DFT results

amorphous SiO₂ with 4.1 OH groups/nm², C atom (in a molecule with no bond to the surface; bonded to 2 H and 2 C; one of 2 alike) of intact adsorbed BuPO3H2, coverage 0.69 × 10¹⁴ cm⁻² / HSE06 ΔSCF on r²SCAN+rVV10 geometries (remark: its lab check passed, but had no case like this; one small patch, and a learned potential made the glass; the surface is metastable, as it has a lower form) / binding energy Eb of the carbon 1s level with respect to the vacuum level of the surface without adsorbates (calibrated to one measured line): 290.01 eV